First-principles data

Task: estimate the PBEsol result for ScRuCo2C [P4/mmm, tetragonal].
Answer: S-wave velocity of the polycrystalline material 3.979 km s⁻¹ and θD from the mean sound velocity 584.0 K

Q: What does LDA+U give for Sn-site vanadium in Ba3Sn2O7 [I4/mmm, tetragonal] (1-in-4 replacement)?
A: The total spin magnetic moment of the cell is 0.998 Bohr magnetons and the largest atomic spin magnetic moment is 0.977 Bohr magnetons.

Q: What does r²SCAN give for a neutral Hf vacancy (site 1 of 2) in Hf3ZrCo4 [R-3m] (32-atom cell)?
A: The density of electronic states g(E) within roughly 0.4 eV on either side of the Fermi level is 0.425 states/eV per atom, the spin polarisation in the vicinity of the Fermi level is 58.96 %, the total spin magnetic moment of the cell is 12.99 Bohr magnetons and the largest atomic spin magnetic moment is 1.416 Bohr magnetons.

Q: What does r²SCAN give for Zn4In4Ga3Ge [P1, triclinic] (remark: doubtful: the reference from which the result counts may be unsound)?
A: The mixing enthalpy with respect to C2/m ZnInGa and C2/m ZnInGe is -0.764 meV/atom.

Q: What does r²SCAN give for Cl substituting for F (site 2 of 3) in Ba2F5 [Ibam] (5% Cl)?
A: The density of electronic states g(E) within roughly 0.4 eV on either side of the Fermi level is 0.558 states/eV per atom.

Q: What does HSE06 give for AuZn5 [P-62m, hexagonal]?
A: The E_f is -0.14 eV per atom.

Q: What does r²SCAN give for Al substituting for Ge (site 2 of 6) in Sn3Ge6Si [Cm] (1 in 18)?
A: The lattice parameter a is 13.87 Å, the b lattice parameter is 4.188 Å, the unit-cell edge length c is 10.29 Å, the ⟨dNN⟩ (dopant site, 4-fold coordination) is 2.491 Å and the per-atom volume change ΔV/V0 is 0.195 %.

Task: estimate the MACE-MPA-0 (machine-learned potential) result for ordered Cd0.5Hg0.5S0.25Se0.75 [P3m1, trigonal].
Answer: E_f -0.41 eV per atom

Q: What does PBEsol give for Se substituting for S (site 2 of 3) in Ag2GeSbS4 [Pmn21] (1 in 16) (remark: doubtful: it relaxed to a cell whose proportions differ from the given one's by over 8%)?
A: The density of electronic states g(E) within roughly 0.4 eV on either side of the Fermi level is 0.202 states/eV per atom.

Task: estimate the PBEsol result for the (100) surface plane of LuBiO3 [Pnma, orthorhombic] (9.1 Å thin film).
Answer: surface formation energy 0.93 J/m²

Task: estimate the PET-OMat-S (machine-learned potential) result for W substituting for Na (site 1 of 2) in C14 Laves phase Na2Ba [P63/mmc] (1 in 24).
Answer: ΔE_sub 4.77 eV

Task: estimate the LDA+SOC result for HfIrGa5 [P4/mmm, tetragonal].
Answer: density of electronic states g(E) within roughly 0.4 eV on either side of the Fermi level 0.377 states/eV per atom

Task: estimate the PBEsol result for Fe-site Ga (GaFe) in Hf3FeN [Cmcm, orthorhombic] (1-in-6 replacement) (remark: doubtful).
Answer: ΔE_sub -0.54 eV

Q: What does PBEsol give for Ba4Ag3Al [Pmm2, orthorhombic]?
A: The density of electronic states g(E) within roughly 0.4 eV on either side of the Fermi level is 0.833 states/eV per atom.

Task: estimate the r2SCAN+SOC result for YSn [P2_1/m, monoclinic].
Answer: mean atomic volume 27.5 Å³/atom

Q: What does r2SCAN+SOC give for Al substituting for Ga (12-fold site) in SrCoGa5 [P4/mmm] (1 in 20)?
A: The ΔE_sub is 0.31 eV.

Q: What does r2SCAN+D4 give for As2SSe2 [C2/m, monoclinic]?
A: The mean atomic volume is 22.2 Å³/atom.

Task: estimate the WC result for BaNi3P2 [C2/m] (remark: doubtful: it includes the strain energy of another functional's geometry).
Answer: E_f -0.74 eV per atom

Q: What does PBEsol give for neutral Ti on the Ga site (TiGa) (next to 1 Hf and 8 Ti) in ordered Hf0.5Ti1.5Ga [Pmc2_1, orthorhombic] (cell size N_atoms = 24)?
A: The density of electronic states g(E) within roughly 0.4 eV on either side of the Fermi level is 1.203 states/eV per atom.

Q: What does r2SCAN+D3(BJ) give for a neutral S monovacancy (v_S) (next to 2 Hf and 1 V) in HfVS2Se2 [Cm, monoclinic] (cell size N_atoms = 36)?
A: The mean radial displacement of the defect's first coordination shell (positive outward) is 0.374 Å and the max. displacement of host atoms is 0.458 Å.

Q: What does HISS give for the (11-20) surface plane of AlSnS2 [R-3m, rhombohedral] (5.2 Å thin film)?
A: The work function φ is 5.37 eV.

Task: estimate the r²SCAN result for Sc2Pt5Ge [Pbam, orthorhombic].
Answer: lattice parameter a 5.649 Å, b lattice parameter 11.29 Å and unit-cell edge length c 4.006 Å

Task: estimate the LDA result for Si substituting for C (next to 3 Hf and 3 Ta) in V2HfTa2C5 [R3m] (1 in 20).
Answer: density of electronic states g(E) within roughly 0.4 eV on either side of the Fermi level 0.375 states/eV per atom

Q: What does r2SCAN+D3(BJ) give for S-site P (PS) (site 1 of 6) in TaW2S6 [Cm, monoclinic] (1-in-30 replacement)?
A: The lattice parameter a is 12.25 Å, the b lattice parameter is 3.231 Å, the unit-cell edge length c is 9.599 Å, the ⟨dNN⟩ (dopant site, 3-fold coordination) is 2.413 Å and the per-atom volume change ΔV/V0 is -0.241 %.